First-principles data

Within PET-OMAD-S (machine-learned potential), Sr2Cu2GaGe3 (Amm2, #38) is found to have a B0 of 60 GPa. Within r2SCAN, ReNi7 (Fm-3m, #225) (remark: doubtful) is found to have a B0 of 239 GPa. Gd3TiO (P-4m2) was studied in r2SCAN (remark: doubtful), where its B0 equals 71 GPa. CdAsP (C2, #5) was studied in PET-MAD-S 1.6 (machine-learned potential) (remark: doubtful: it relaxed to a cell whose proportions differ from the given one's by over 8%), where its B0 equals 35 GPa. Within MACE-MPA-0 (machine-learned potential), MnTa3B4 (Pmm2, #25) is found to have a B0 of 287 GPa. Mn2Cu2N (P4/mmm, #123) was studied in MACE-MPA-0 (machine-learned potential), where its B0 equals 127 GPa. SrCd2Sn2 (P21/m) (on the lattice of SrZn2Sn2) was studied in r2SCAN, where its B0 equals 90 GPa. Within r2SCAN, CdGa2S2Se2 (P1, #1) (constrained to the MnGa2S2Se2 lattice) is found to have a B0 of 48 GPa. Within PET-MAD-S 1.6 (machine-learned potential), KBiSn2O6 (R3) is found to have a B0 of 129 GPa. TiMoPbC (P63mc, #186) was studied in PET-OMat-S (machine-learned potential), where its B0 equals 123 GPa. C5H4F2OS2 (C2/c, #15) was studied in HSE06+D3(BJ), where its B0 equals 8 GPa. Within SevenNet-0 (machine-learned potential), SrCu3Al2 (P6/mmm, #191) is found to have a B0 of 79 GPa. SiSn (P63mc) was studied in GFN1-xTB (tight binding), where its B0 equals 64 GPa. Within SevenNet-l3i5 (machine-learned potential), LaAu2GaO4 (C2/m, #12) is found to have a B0 of 100 GPa. Within GFN1-xTB (tight binding), ZnCu7 (Fm-3m, #225) is found to have a B0 of 62 GPa. SrMnPtAs2 (F222, #22) was studied in MACE-MPA-0 (machine-learned potential), where its B0 equals 56 GPa. Within PET-MAD-S 1.6 (machine-learned potential), CaK2I4 (C2/m, #12) (constrained to the CaTl2I4 lattice) is found to have a B0 of 12 GPa. MnZn (P4/mmm, #123) (constrained to the MnAl lattice) was studied in r2SCAN, where its B0 equals 48 GPa. Sr2SeI2 (R-3m, #166) was studied in PBEsol+D3(BJ), where its B0 equals 24 GPa. Within SevenNet-0 (machine-learned potential), TaAu3 (Pmmn, #59) (constrained to the ZrAu3 lattice) is found to have a B0 of 118 GPa. Within PBEsol, Hf4N3 (C2/m, #12) is found to have a B0 of 233 GPa. Mn2SeTe (P3m1, #156) was studied in HISS (remark: not the ground state), where its B0 equals 47 GPa. Within PBEsol, Be3HgS4 (P-43m, #215) is found to have a B0 of 86 GPa. Within r2SCAN, KGaSiS4 (I-4, #82) is found to have a B0 of 29 GPa. Within PBEsol, Fe2PtAl3 (P4/mmm, #123) is found to have a B0 of 197 GPa. Within PBEsol, Sr4Bi2Se (I4/mmm) is found to have a B0 of 32 GPa. Within SevenNet-l3i5 (machine-learned potential), Cd3Mg3TeS3Se2 (Cm, #8) is found to have a B0 of 46 GPa. Within PET-MAD-S 1.6 (machine-learned potential), BeCu2TiTe4 (I-4, #82) is found to have a B0 of 56 GPa. Ca3Ag3BiP2 (P-6, #174) was studied in LDA, where its B0 equals 74 GPa. CrPO4 (Cmcm) (at 15 GPa) was studied in PBEsol, where its B0 equals 191 GPa. Within r2SCAN, Ca2PdAu3Ga2 (P3m1, #156) is found to have a B0 of 75 GPa. La4Al3 (R-3, #148) was studied in PET-OMAD-S (machine-learned potential), where its B0 equals 49 GPa.